Compound; Symmetry; Functional; Energy of formation [eV per atom]
yttrium heptatantalate; P-6c2, hexagonal; DFT (r2SCAN); -3.20